With PET-OMat-S (machine-learned potential), we obtain for InTl<sub>2</sub>Sc<sub>3</sub>Te<sub>6</sub> [C2/m, #12] a formation energy per atom of -0.9 eV atom⁻¹.
Calculations on ordered CsK<sub>0.5</sub>Rb<sub>0.5</sub>PtC<sub>2</sub> [Cm, #8] (-3% equibiaxial strain in (010)) with HSE06 yield a longest Rb–neighbour distance in the first coordination sphere of 3.914 angstrom and a (010) out-of-plane strain of 2.386 %.
Calculations on Ga<sub>3</sub>PtY<sub>3</sub>Si<sub>2</sub> [P-62m, #189] with PBEsol yield a minimum optical phonon frequency ω<sub>min</sub> at the Γ point (imaginary modes negative) of 96.31 cm⁻¹, a phonon-limited basal-plane resistivity at 300 K of 48.66 μΩ-cm, a phonon-limited electrical resistivity ρ<sub>c</sub> at 300 K of 62.98 μΩ-cm, an EPC constant λ of 0.581 and an electron mean free path at 300 K of 4.854 nm.
Calculations on 2H-WSe2 [P63/mmc] (+1.5% biaxial strain in the (0001) plane) with PBEsol on HSE06 bands + SOC (remark: doubtful) yield an orientation-averaged electron mobility at 300 K of 260.1 cm²/(V s) and an average electron mobility in the strained plane at 300 K of 388.4 cm²/(V s). As measured, unstrained WSe2 (P63/mmc) has an electron mobility of 100 cm²/(V s).
With HSE06, we obtain for TiTa2Mo [Fm-3m] (on the lattice of TiV2Mo) a calculated bandgap energy of 0.0 eV.
Calculations on LuO<sub>2</sub> [C2/m, #12] with PBEsol (remark: without LO-TO splitting) yield a highest optical phonon frequency at Γ of 895 cm⁻¹.
With PET-OMAD-S (machine-learned potential), we obtain for Pb<sub>2</sub>SnIr<sub>3</sub> [R32, #155] a transverse wave speed c<sub>T</sub> in a polycrystalline solid of 1.662 km/s and an elastic Debye temperature θ<sub>D</sub> of 204.8 K.
Calculations on VNbTa<sub>10</sub> [C2/m, #12] with vdW-DF3-opt1 yield a density of states within about 0.4 eV of the Fermi energy of 1.364 states/eV per atom.
Calculations on Ga<sub>3</sub>Y<sub>6</sub>Mg<sub>2</sub>Si [I4mm, #107] (-2.4% equibiaxial strain in (001)) with MACE-MPA-0 (machine-learned potential) (remark: without LO-TO splitting) yield a highest optical phonon frequency at Γ of 226 cm⁻¹.
With PBEsol+SOC, we obtain for L10 MnIr (uniaxially strained by +2.25% along [001], zero transverse strain) a net magnetic moment μ of 0.0 μB/atom.
Calculations on YTeBr [Pmmn, #59] with PET-MAD-S 1.6+D3(BJ) (machine-learned potential) (remark: without LO-TO splitting) yield a highest optical phonon frequency at Γ of 196 cm⁻¹.
Calculations on GaZnCa<sub>2</sub> [Fm-3m, #225] with HSE06 yield a density of states within about 0.2 eV of the Fermi energy of 0.450 states/eV per atom and a mean magnitude of the group velocity on the Fermi surface of 8.493 10⁵ m/s.
Calculations on aluminum vanadate (AlVO<sub>4</sub>) [F-43m, #216] (3 GPa) with SCAN+rVV10 yield a calculated direct gap E<sub>g</sub>,dir of 4.025 eV.
Calculations on MgBa<sub>2</sub>TeO<sub>6</sub> [C2/m, #12] (in the Sr<sub>2</sub>MgTeO<sub>6</sub> lattice) with DD-RSH-CAM yield a calculated bandgap energy of 6.2 eV.
Calculations on Sr3SnSe4 [Cmmm] with r2SCAN yield an electron effective mass m* of 0.31 m_0.
With LAK, we obtain for ordered LiTa<sub>0.5</sub>Nb<sub>0.5</sub>Se<sub>3</sub> [R3, #146] (remark: doubtful: it includes the strain energy of another functional's geometry) an energy relative to the composition-weighted average of LiTaSe<sub>3</sub> and LiNbSe<sub>3</sub> in their R3c forms of -0.121 meV/atom.
With OFR2, we obtain for Co<sub>2</sub>YP<sub>2</sub> [I4/mmm, #139] (-2.4% equibiaxial strain in (100)) a density of states within about 0.2 eV of the Fermi energy of 0.377 states/eV per atom, a spin polarization near the Fermi level of 3.39 %, a maximum spin magnetic moment on a single atom of 0.658 μ_B, a total energy per atom referenced to zero strain of 18.53 meV/atom and a mean in-plane stress (negative in compression) of -9.037 GPa.
Calculations on gamma′-Co<sub>3</sub>Ta with RPA@r2SCAN yield a formation energy per atom of -0.1 eV atom⁻¹.
With HSE06, we obtain for LiTaOsGe [F-43m] (on the lattice of LiTaOsSi) a calculated bandgap energy of 1.2 eV.
Calculations on AlWO<sub>4</sub> [Cmmm, #65] (-1% equibiaxial strain in (001)) with r2SCAN yield a unit-cell parameter a of 6.270 angstrom, a cell parameter along the b axis of 6.569 angstrom, a cell length c of 2.847 angstrom, a density of 7.783 g/cc, an average nearest-neighbor distance ⟨d<sub>NN</sub>⟩ of 1.882 angstrom and a shortest Al–neighbor distance in the first coordination shell of 1.874 angstrom. Experimentally, unstrained AlWO4 (C2/m) has a density of 7.69 g/cm³ (single crystal).
Calculations on Sn<sub>3</sub>H<sub>12</sub>GaN [R3m, #160] with rVV10 yield a cell volume per atom of 14 Å³/atom.
With PBEsol, we obtain for rock-salt TiC [Fm-3m] (+2% uniaxial strain along [111]) (remark: without LO-TO splitting) a highest optical phonon frequency at Γ of 548 cm⁻¹.
Calculations on La2YCd [P4/mmm] with PBEsol yield a calculated bandgap energy of 0.0 eV.
Calculations on CdPd<sub>7</sub> [Fm-3m, #225] (ε_[110] = +1.2%, uniaxial) with MACE-MPA-0 (machine-learned potential) yield a total energy per atom referenced to zero strain of 0.785 meV/atom and an axial stress under uniaxial loading (tensile positive) of 1.267 GPa.
With optB88-vdW, we obtain for TiCs<sub>2</sub>Br<sub>4</sub>Cl<sub>2</sub> [I4/mmm, #139] a minimum optical phonon frequency ω<sub>min</sub> at the Γ point (imaginary modes negative) of 41.47 cm⁻¹.
Calculations on SnZn<sub>3</sub>S<sub>4</sub> [P4/mmm, #123] with PBEsol yield a formation energy per atom of -0.5 eV atom⁻¹.
With PBEsol, we obtain for Au<sub>3</sub>Nb<sub>3</sub>Ti<sub>3</sub>MnZr<sub>2</sub> [Cmm2, #35] a density of states within about 0.4 eV of the Fermi energy of 1.010 states/eV per atom, a spin polarization near the Fermi level of 0.37 %, a maximum zone-centre vibrational frequency of the computational cell of 251.9 cm⁻¹, a maximum spin magnetic moment on a single atom of 2.233 μ_B and an energy relative to the composition-weighted average of MnTiNbAu and ZrTiNbAu in their P4mm forms of 34.01 meV/atom.
With r2SCANh, we obtain for scandium(III) telluride (Sc<sub>2</sub>Te<sub>3</sub>) [P-3m1, #164] a calculated direct gap E<sub>g</sub>,dir of 1.948 eV.
Calculations on W<sub>3</sub>TiSi<sub>8</sub> [Pmmm, #47] with HSE12s yield a density of states within about 0.4 eV of the Fermi energy of 0.191 states/eV per atom.
Calculations on LuFCl<sub>2</sub> [C2/c, #15] (16 GPa) with DSH yield a calculated bandgap energy of 7.7 eV.
Calculations on ZrV3C4 [Pmm2] with PET-OMat-S (machine-learned potential) (remark: doubtful: it relaxed to a cell whose proportions differ from the given one's by over 8%) yield a B<sub>0</sub> of 151 GPa.
With r2SCAN, we obtain for ordered Sn<sub>0.4</sub>Ge<sub>0.2</sub>Si<sub>0.4</sub> [R-3m, #166] (+0.8% equibiaxial strain in (0001)) a unit-cell parameter a of 4.215 angstrom, a cell length c of 51.75 angstrom, a density of 4.582 g/cc, an average nearest-neighbor distance ⟨d<sub>NN</sub>⟩ of 2.506 angstrom, a shortest Sn–neighbor distance in the first coordination shell of 2.593 angstrom and a longest Sn–neighbour distance in the first coordination sphere of 2.831 angstrom.